B2GP-PLYP-D3(BJ)//ωB97X-D3(BJ) run on the gas-phase dissociation Zr(CH2SiMe3)Cl3 → Zr(CH2SiMe3)Cl2 + Cl (remark: not checked against measurements) finished: BDE(0 K) = 5.18 eV